Computed values

transition-state theory on rev-vdW-DF2//r²SCAN+rVV10 gives the reaction hexyne → C6H10(HO)* (in which the surface's Si-O bond parts, with what it took from the surface in brackets; hexyne = 3-hexyne) on amorphous SiO2 with 4.1 OH per nm² (1.45 nm² cell, gas at 10 Pa) (remark: this method missed its lab check on sticking probabilities; one patch of a glass that a learned potential made; the slab has a lower form; with estimated vibrations) a log k (base 10, k in s⁻¹) for the surface reaction from the adsorbed state at 250 °C of -6.5.
transition-state theory on optB88-vdW//r²SCAN+rVV10 gives the reaction [C6H5N]H* + Ta(NMe2)5 → [C6H5N]Ta(NMe2)4* + HNMe2 (Ta(NMe2)5 = pentakis(dimethylamido)tantalum) at a full inhibitor layer of aniline (bound by aniline → C6H6N* + ½ H2; 1.9 per nm²), less one molecule per cell, on bare ruthenium(0001) (10 Pa gas pressure, 1.57 nm² cell) (remark: not checked against measurements; with estimated vibrations) a log k (base 10, k in s⁻¹) for the surface reaction from the adsorbed state at 250 °C of -1.4.